* ZnO(10-10) (wurtzite, clean surface), surface Zn atom (bonded to 3 O, and to F of the adsorbate; level with the adsorbate-free surface's top heavy atom; Zn-O 1.89 to 2.02 Å, Zn-adsorbate F 2.07 Å) beside reacted HF (split into F (on Zn) and H (on O)), areal coverage of 0.75 per square nanometer: r2SCAN on r2SCAN+rVV10 geometries (remark: other products may be lower) Bader charge on Zn in the ground state 1.32 e, QTAIM charge of Zn in the presence of the core hole, including the hole's charge 1.89 e
* cubic zinc(II) sulfide, V_S center, charge -2, atom: Zn with 1 Zn at 2.41 Å and 3 S at 2.44 to 2.72 Å, 1.9 Å from the defect: r²SCAN (remark: the vacancy's electrons may be shared out unevenly) ground-state Bader charge of Zn 0.52 e, Bader charge difference Δq of Zn (defective minus pristine crystal) -0.42 e
* Zn atom occupying an Ru site in amorphous Ru₇₀Ta₃₀, averaged over the different sites: r²SCAN (remark: a learned potential made the glass) electrons lost by Zn according to Bader charge analysis 0.02 e, atoms-in-molecules (AIM) volume of Zn 11.8 Å^3, magnetic moment of Zn 0 Bohr magnetons, separation of the zinc atom from its closest neighbor 2.52 angstrom
* tungsten semicarbide (W₂C) (space group #162), Znᵢ center: r²SCAN QTAIM atomic charge q(Zn) -0.09 e, local magnetic moment on Zn 0 Bohr magnetons, relaxation volume 11.6 Å^3, d_min(Zn-C) 2.27 angstrom, d_min(Zn-W) 2.44 angstrom
* ZrC (space group Fm-3m), Zn migration by the vacancy mechanism, on Zr's site, paired with a vacancy of Zr: r²SCAN Q_Bader(Zn), lowest-energy state 0.63 e, local magnetic moment on Zn in the most stable configuration 0 Bohr magnetons, defect-induced volume change upon relaxation, lowest-energy state -4.9 Å^3, closest Zn-C contact in the lowest-energy structure 2.18 angstrom
* zinc-blende ZnSe (space group #216), (Li_Zn + Li_Zn) complex, in the q = 0 charge state: r²SCAN atoms-in-molecules (AIM) charge of one zinc atom 5.0 Å from the defect's center 0.80 e, atoms-in-molecules (AIM) charge of one zinc atom 5.1 Å from the defect's center 0.80 e, 2-atom average of the Zn net atomic charge (Bader) at 5.2 Å from the defect center 0.80 e, atoms-in-molecules (AIM) charge of one zinc atom 5.9 Å from the defect's center 0.80 e, atoms-in-molecules (AIM) charge of one zinc atom 6.5 Å from the defect's center 0.76 e